Calculated properties

HSE06 hybrid DFT gives a neutral vacancy on the Hf sublattice (V_Hf) in HfTiSi (P31m) (27-atom supercell, referenced to the pure elements) (remark: doubtful: it includes the strain energy of another functional's geometry) a formation energy of 4.87 eV.